Computed values

According to ωB97M-V/SMD//B3LYP-D4, the intermediate in the aqueous oxidation of the Ge-Si bond of Ge(GeH3)(SiH3)(OH)-SiH3 (a cluster model of SiGe) by peracetic acid (3 further explicit waters, etchant at 1 mol/L, multistep oxidation; at this point: with the bond whole) has a Wiberg bond index of the Ge–Si bond to the leaving group of 0.86, a central Ge atomic charge (IAO) of 0.25 e and an IAO partial charge of the leaving silicon atom of 0.61 e. According to ωB97M-V/SMD//B3LYP-D4, the third intermediate in the aqueous oxidation of the Ge-Si bond of Ge(OH)3-SiH3 (a cluster model of SiGe) by peracetic acid with HF (3 further explicit waters, etchant at 1 mol/L, its parts already together, multistep oxidation; at this point: with the bond whole) has a Wiberg bond index of the Ge–Si bond to the leaving group of 0.79, a central Ge atomic charge (IAO) of 1.20 e and an IAO partial charge of the leaving silicon atom of 0.71 e. At the ωB97M-V/SMD//B3LYP-D4 level, the second transition state in the aqueous cleavage of the Ge-Si bond of GeH2(OH)-SiH3 (a cluster model of SiGe) by NH2O⁻ (3 further explicit waters, etchant at 1 mol/L, associative path; at this point: Ge-Si breaks) shows a Wiberg bond index of the Ge–Si bond to the leaving group of 0.15, a central Ge atomic charge (IAO) of 1.11 e and an IAO partial charge of the leaving silicon atom of -0.28 e. According to ωB97M-V/SMD//B3LYP-D4, the reaction intermediate for Ge–Si bond cleavage by F⁻ in Ge(OH)F₂-SiH₃ (SiGe cluster model) in aqueous solution (3 further explicit waters, etchant at 1 mol/L, associative path; at this point: adduct) has a Wiberg bond index of the Ge–Si bond to the leaving group of 0.91, a central Ge atomic charge (IAO) of 1.42 e and an IAO partial charge of the leaving silicon atom of 0.42 e. According to ωB97M-V/SMD//B3LYP-D4, the transition state in the aqueous cleavage of the Ge-Si bond of Ge(SiH3)2(OH)-SiH3 (a cluster model of SiGe) by HF with H3O⁺ (3 further explicit waters, etchant at 1 mol/L, its parts already together, direct path with no adduct; at this point: Ge-F forms, Ge-Si breaks and 2 H transfers) has a Wiberg bond index of the Ge–Si bond to the leaving group of 0.14, a central Ge atomic charge (IAO) of 0.81 e, an IAO partial charge of the leaving silicon atom of -0.09 e and a Wiberg bond order (WBO) of the forming germanium–fluorine bond of 0.55. According to ωB97M-V/SMD//B3LYP-D4, the first transition state in the aqueous cleavage of the Ge-Si bond of Ge(OH)2-Si on an edge of a ten-atom cage cut from silicon and capped with H, as on a (100) face, with Si elsewhere (a cluster model of SiGe) by OH⁻ (3 further explicit waters, etchant at 1 mol/L, associative path; at this point: Ge-O forms) has a Wiberg bond index of the Ge–Si bond to the leaving group of 0.93, a central Ge atomic charge (IAO) of 0.90 e, an IAO partial charge of the leaving silicon atom of 0.04 e and a Wiberg bond order (WBO) of the forming germanium–oxygen bond of 0.08. At the ωB97M-V/SMD//B3LYP-D4 level, the second transition state in the aqueous oxidation of the Ge-Si bond of GeH2(OH)-SiH3 (a cluster model of SiGe) by H2O2 with NH3 (3 further explicit waters, etchant at 1 mol/L, its parts already together, multistep oxidation; at this point: Ge-O forms, Ge-Si breaks, O-O breaks and 2 H transfers) shows a Wiberg bond index of the Ge–Si bond to the leaving group of 0.43, a central Ge atomic charge (IAO) of 0.40 e, an IAO partial charge of the leaving silicon atom of 0.83 e and a Wiberg bond order (WBO) of the forming germanium–oxygen bond of 0.17. At the ωB97M-V/SMD//B3LYP-D4 level, the TS1 structure for attack of HF on Ge(OH)F₂-SiH₃ (a molecular model of SiGe) leading to Ge–Si cleavage in water (3 further explicit waters, etchant at 1 mol/L, associative path; at this point: Ge-F forms and H transfer) shows a Wiberg bond index of the Ge–Si bond to the leaving group of 0.90, a central Ge atomic charge (IAO) of 1.41 e, an IAO partial charge of the leaving silicon atom of 0.48 e and a Wiberg bond order (WBO) of the forming germanium–fluorine bond of 0.14.